DFT results

According to hybrid DFT (HSE06), In$_3$AlP$_2$As$_2$ (P3m1, #156) (-4.5% axial strain in the [1$\bar{1}$00] direction) has a volume per atom of 25 Å^3/atom.
At the optPBE-vdW level, Ca4Pd4ZnAg (C2/m) shows a volume per atom of 22 Å^3/atom.